Simulation summary

When ordered PtSi0.75Ge0.25 in Pm is calculated with DFT (PBE), the average distance from Si to its 8 nearest neighbors is 2.648 angstrom and the average distance from Ge to its 8 nearest neighbors is 2.689 angstrom.